Calculated properties

Crystal & Symmetry & System & Functional & Remark & Result & experiment \\
\hline
GeN$_2$OSi & Cc & (010) face, film thickness 5.7 Å & HSE06@PBE & - & ionization energy 7.25 eV & - \\
SiCO4 & C2221 & - & PBE+D3 & - & one-third of the trace of the high-frequency dielectric tensor 2.727; directionally averaged long-wavelength refractive index 1.651 & - \\
Al$_2$AsP & R$\bar{3}$m & neutral P$_\text{Al}$, 52-atom host supercell, chemical potentials taken from the elemental phases & PBE+D3(BJ) & doubtful: it includes the strain energy of another functional's geometry & ΔE$_f$ 0.99 eV & - \\
AgW & Pm$\bar{3}$m & - & DFT (r2SCAN) & doubtful: it includes the strain energy of another functional's geometry & ΔE$_{mix}$ vs. Im$\bar{3}$m W and Im$\bar{3}$m Ag 1264 meV/atom & - \\
Al$_6$NbTa & Cmmm & - & DFT (r2SCAN) & - & DOS within ~0.4 eV of E$_F$ 0.156 states/eV per atom & - \\
InGa2AsSb2 & P3m1 & Sn substituting for Sb (next to 1 Ga and 3 In), 1 in 8 & DFT (r2SCAN) & - & ΔE$_{sub}$ 0.71 eV & - \\
MgPb2 & P-6m2 & Sb substituting for Pb (next to 6 Mg and 6 Pb), 1 in 16 & DFT (r2SCAN) & doubtful & DOS within ~0.4 eV of E$_F$ 0.414 states/eV per atom & - \\
Hf$_3$Se$_8$Zr & P$\bar{4}$m2 & - & DFT (r2SCAN) & - & a 5.291 angstrom; c-axis length 11.39 angstrom & - \\
Al$_5$As$_3$PSb & P1 & neutral V$_\text{Al}$ (next to 2 As and 2 Sb), 30-atom host supercell, chemical potentials taken from the elemental phases & SevenNet-0+D3(BJ) (machine-learned potential) & - & ΔE$_f$ 1.45 eV & - \\
mercury(II) sulfate (HgSO$_4$) & Pmn2$_1$ & (100) face, film thickness 13.1 Å & DFT (r2SCAN) & - & ionization energy 7.84 eV & - \\
germanium(II) telluride (GeTe) & - & (100) slab, ~12 Å thick, outermost Ge replaced by Cd & revPBE & - & DOS within ~0.2 eV of E$_F$ 0.282 states/eV per atom & - \\
LiCrPBr & P3m1 & - & DFT (PBEsol) & - & directionally averaged hole effective mass (harmonic mean) 1.164 m_0; largest local spin magnetic moment μ$_{spin}$ 2.920 Bohr magnetons; VRH shear modulus G 29.73 GPa; E$_{Hill}$ 75.37 GPa; elastic constant C$_{11}$ 109.3 GPa; elastic constant C$_{12}$ 39.35 GPa & - \\
HfTaZr2Fe8 & P3m1 & - & PET-OMat-S (machine-learned potential) & - & average volume per atom 14.0 A^3/atom & - \\
AuNi & C2/m & (001) face, film thickness 17.1 Å & DFT (PBEsol) & - & average nearest-neighbor distance 2.526 angstrom; film thickness measured between the outermost atomic centers 15.63 angstrom; minimum atomic pair distance r$_{min}$ 2.425 angstrom & - \\
zinc-blende aluminum monophosphide & - & neutral Al$_\text{i}$, 54-site supercell & DFT (PBE) & doubtful: the moment doesn't fit the electron count, so bands are partly filled on this k-mesh & M$_{tot}$ per cell 0.550 Bohr magnetons; largest local spin magnetic moment μ$_{spin}$ 0.012 Bohr magnetons & - \\
Co2MnWP2 & Pmn21 & - & DFT (PBE) & - & DOS within ~0.4 eV of E$_F$ 0.719 states/eV per atom; degree of spin polarisation around E$_F$ 2.17 %; largest local spin magnetic moment μ$_{spin}$ 2.882 Bohr magnetons; formation energy referenced to the Pnma phases of CoWP and CoMnP 24.43 meV/atom & - \\
RhSb$_2$Se$_8$ & P$\bar{1}$ & - & DFT (PBE) & - & DOS within ~0.4 eV of E$_F$ 0.354 states/eV per atom; VRH shear modulus G 16.39 GPa; E$_{Hill}$ 43.23 GPa; highest Gamma-point phonon wavenumber of the calculated cell 229.5 cm⁻¹; Poisson's ratio from the Hill-averaged bulk and shear moduli 0.319; longitudinal wave velocity of the polycrystalline aggregate 3.263 km s⁻¹ & - \\
Ga2Al2GeO8 & C2/m & neutral O vacancy (next to 1 Ga and 2 Ge), 26-atom cell & DFT (PBEsol) & - & mean radial displacement of the defect's first coordination shell (positive outward) -0.107 angstrom; max. displacement of host atoms 0.317 angstrom & - \\
Al$_2$As$_2$BGaSb$_2$ & Cm & - & rVV10 & doubtful: it includes the strain energy of another functional's geometry & E$_{form}$ -0.04 eV per atom & - \\
MgCd2ZnS4 & P3m1 & (11-20) surface, 6.0 Å film & DFT (PBEsol) & - & average nearest-neighbor distance 2.379 angstrom; film thickness measured between the outermost atomic centers 4.458 angstrom; minimum atomic pair distance r$_{min}$ 2.244 angstrom & - \\
AlGa$_3$O$_6$ & R3 & neutral V$_\text{Ga}$ (site 1 of 3), 40-atom host supercell, chemical potentials taken from the elemental phases & DFT (PBE) & - & ΔE$_f$ 8.45 eV & - \\
fcc metallic silver & - & (001) face, film thickness 12.2 Å & SCC-DFTB (tight binding) & - & specific surface energy 1.20 J m⁻² & Ag (Fm-3m): mean surface energy 1.086 J/m² \\
CdO$_2$Zn & Pmn2$_1$ & - & HSE06@PBE & - & calculated band gap 1.56 eV & - \\
C$_5$HfSi$_4$ & I$\bar{4}$ & neutral Si$_\text{C}$ (next to 1 Hf and 3 Si), 40-atom host supercell, chemical potentials taken from the elemental phases & PW91 & doubtful: it includes the strain energy of another functional's geometry & ΔE$_f$ 3.54 eV & - \\